Crystal & Case & Method & Remark & Result \\
\hline
w-ZnS:Ca with Ca at 41.7% of cation sites & stress-free, Zn$_{28}$Ca$_{20}$S$_{48}$ SQS supercell, one configuration & HSE06 & not checked against measurements & a-axis lattice constant 4.201 Å; lattice constant c 6.204 Å \\
rs-Zn$_{0.67}$Mg$_{0.33}$O doped with 8.33 cat.% Na and compensated by V_O on 4.17% of the O sites & stress-free, Zn$_{28}$Mg$_{16}$Na$_4$O$_{46}$ SQS supercell, one configuration & LDA & not checked against measurements & a-axis lattice constant 4.219 Å \\